Calculated properties

At the r2SCAN+rVV10 shifted to the HSE06 gap level, C13H6CrO5 [P-1] shows a calculated absorption onset energy minus bandgap of 0.06 eV, a direct absorption onset at α = 10 μm⁻¹ of 2.16 eV and a maximum theoretical PV efficiency for a 0.5-micrometer-thick absorber (direct absorption only) of 13.9 %.